First-principles data

hexagonal gallium mononitride, interstitial molybdenum (Mo_i), charge +1, spin 1/2, about C3v symmetry, nucleus: Ga with 4 N at 1.82 to 2.20 Å and 1 Mo at 2.30 Å, 2.3 Å from the atom with the most spin, mean of 3 alike; r2SCAN on HSE06 geometries; quadrupole coupling eQVzz/h of ⁶⁹Ga: -80.4 MHz; net spin on the atom (in its Voronoi cell): 0.002 electrons
4H-SiC (P63mc), Sc on Si's site next to interstitial C, 4H polytype, charge 0, spin 1/2, on the quasi-cubic site of Si, about Cs symmetry, nucleus: C with 4 Si at 1.87 to 1.89 Å, 3.01 Å from the atom with the most spin, mean of 2 alike; PBEsol on HSE06 geometries; isotropic ¹³C hyperfine coupling a: 14.6 MHz; axial ¹³C hyperfine coupling b (A∥ = a + 2b): 1.90 MHz; net spin on the atom (in its Voronoi cell): 0.019 electrons
non-crystalline In–Ga–Zn oxide with [In]:[Ga]:[Zn] = 1:4:1, O atom (bonded to 2 In and 2 Zn; 2.68 Å from the defect) at interstitial H (charge -1; as a hydroxyl; nearest metals Ga at 2.4 Å, In at 2.4 Å, Ga at 2.5 Å, Zn at 2.6 Å and Ga at 2.7 Å); HSE06 on r2SCAN geometries (remark: such values missed their lab check; a learned potential made the glass; metals trap two of the electrons, and in HSE06 such forms are almost never as stable as charge +1); quadrupole coupling C_Q of ¹⁷O: 2.14 MHz
electron-impact cracking of TiF4(AsH3) gas to TiF3(AsH3)⁺ + F + 2e⁻; CCSD(T)//ωB97X-D3(BJ) (remark: not checked against measurements; some of this molecule's thresholds have a large triples correction); thermochemical threshold energy at 0 K: 12.92 eV
polar orthorhombic (Pca21) Hf0.5Zr0.5O2 with Sr on 6.25% of the cation sites and Ta on 12.5% of the cation sites, stress-free, one quasi-random Hf13Zr13Ta4Sr2O64 cell, uniform polarization reversal with the polar and spacer layers swapping roles; DFT-PBEsol (remark: not checked against measurements); energy of the reversed state relative to the start, with the dopants left in place: 4.6 meV per formula unit; spontaneous polarization (half the charge switched along c): 50.8 μC/cm²
surface-fluorinated monoclinic HfO2(-111) (F coverage: 18.3 atoms/nm²), top Hf atom (originally bonded to 6 F; already out on the surface, 6.3 Å from its lattice site) carrying 4 OCH3 (the surface has 4 F fewer), in a rebuilt form of the surface, 1.31 nm² cell; r2SCAN+rVV10 (remark: includes a rearrangement of the surface; the surface has many rebuilt forms, and lower ones may exist; the surface is metastable, as it has a lower form); Bader charge of the Hf atom: 2.73 e; total Bader charge of the ligands: -2.44 e; outward displacement of the Hf atom: -1.28 Å; length of the Hf atom's shortest bond to the surface: 2.23 Å; number of the Hf atom's remaining bonds to the surface: 1
partially F-substituted H–Si(111), one H per top Si atom before 5.2 H→F exchanges per nm², one impact of a neutral 50 eV Ar atom, incident along the normal, aimed at a point 0.1 Å from the highest Si atom, on a line that passes 0.10 Å from H 1.5 Å above the top and 0.10 Å from Si at the top, slab at 0 K; r2SCAN molecular dynamics (remark: one trajectory, not a mean); greatest depth of the Ar (below the host's highest atom, negative above it): 1.41 Å; closest approach of the projectile to any H atom: 1.12 Å; closest approach of the projectile to any Si atom: 1.62 Å; greatest recoil energy of any of the slab's Si atoms: 21.96 eV; greatest recoil energy of any of the slab's F atoms: 0.16 eV; greatest recoil energy of any of the slab's H atoms: 13.86 eV
Si dangling bond (backed by three Si) with added CH3 near the interface of SiO2 on Si0.75Ge0.25(001) strained to Si, 0.8 Å into the Si0.75Ge0.25 from interface 2; DFT-r2SCAN (remark: one site in one model; the site was built around H, so may be tight; a lower structure may be missing; its depth differs with its charge; not checked against measurements); binding energy (positive if bound) relative to a free CH3 radical (charge 0 before and after): 2.35 eV; binding energy (positive if bound) relative to a free CH3 radical (Fermi level at the VBM of Si0.75Ge0.25): 2.35 eV; binding energy (positive if bound) relative to a free CH3 radical (Fermi level at mid-gap of Si0.75Ge0.25): 2.35 eV; binding energy (positive if bound) relative to a free CH3 radical (Fermi level at the CBM of Si0.75Ge0.25): 2.21 eV
wurtzite ZnO with Na on 25% of the cation sites and In on 25% of the cation sites, stress-free, one quasi-random Zn24Na12In12O48 cell; DFT-r2SCAN (remark: the same calculation in r2SCAN+rVV10 missed its lab check); optical permittivity perpendicular to c: 4.33; optical permittivity along c: 4.40
amorphous GaZnO_x (Ga/Zn = 5/1), O atom (of a hydroxyl; neighbours Ga at 1.86 Å (which has 4 O), Ga at 2.04 Å (5 O); H at 1.007 Å; 1.01 Å from the defect) at interstitial H (charge +1; as a hydroxyl; nearest metals Ga at 2.3 Å, Ga at 2.5 Å, Zn at 2.6 Å, Ga at 2.6 Å and Zn at 3.1 Å), 1 eV broadening, energy scale calibrated to ZnO's measured peak; r2SCAN with a full core hole (remark: not checked against measurements; a learned potential made the glass); peak cross-section of the O K-edge absorption (1st of 4 peaks): 1.09 Mb; peak cross-section of the O K-edge absorption (2nd of 4 peaks): 0.57 Mb; peak cross-section of the O K-edge absorption (3rd of 4 peaks): 1.41 Mb; peak cross-section of the O K-edge absorption (4th of 4 peaks): 0.61 Mb
hydroxylated α-Al2O3(0001) (15.3 bridging OH/nm²), band of the antisymmetric C-H stretch of CH2 bonded to C and Ru (2 modes per cell) at the reacting site after the step Ru(dmbd)(CO)3 → Ru(dmbd)(CO)2* + CO (dmbd = 2,3-dimethylbutadiene), 1.4 nm² cell; rev-vdW-DF2 (remark: such values missed their lab check in r2SCAN+rVV10; the product may have lower forms); harmonic wavenumber (intensity-weighted mean): 3066 cm-1
intermediate in the aqueous oxidation of the Si-Si bond of SiH(SiH3)(OH)-SiH3 (a cluster model of silicon) by H2O2 with HCl, 3 further explicit waters, etchant at 1 mol/L, its parts already together, multistep oxidation; at this point: adduct; B3LYP-D4/C-PCM; Si-Si distance (bond to the leaving group): 2.343 Å